First-principles data

Task: estimate the PBEsol on r²SCAN+rVV10 geometries result for an unsupported 6-cation-layer Hf<sub>0.5</sub>Zr<sub>0.5</sub>O<sub>2</sub> (001) slab cleaved from the antipolar Pbca phase (planes indexed in a 10.0 × 5.2 × 5.1 Å lattice, alternating hafnium and zirconium planes, NH replacing oxygen at 2 site(s) per 53 Å² on each face) (remark: not checked against measurements; sensitive to the arrangement of H).
Answer: magnitude of the vacuum-level offset between the two faces 0.00 eV